{"compound": "amorphous SiO₂ surface with an OH density of 4.1 nm⁻²", "system": "bis(ethylcyclopentadienyl)ruthenium adsorbed on a full inhibitor layer of bis(dimethylamino)dimethylsilane (bound by SiMe2(NMe2)2 + H* → SiC4H12N* + C2H7N; 2.1 per nm²), less one molecule per cell,, in-plane cell area 1.45 nm²", "method": "transition-state theory on HSE06-D3(BJ)//r2SCAN+rVV10", "remark": "not checked against measurements; one patch of a glass that a learned potential made; the reference layer relaxed to a lower form; the slab has a lower form; with estimated vibrations", "molecular desorption activation energy from the local Arrhenius slope at 250 °C [eV]": 0.93, "log10 of the molecular desorption rate constant in s⁻¹ at 150 °C": 7.2, "log10 of the molecular desorption rate constant in s⁻¹ at 250 °C": 9.3, "log10 of the molecular desorption rate constant in s⁻¹ at 350 °C": 10.7}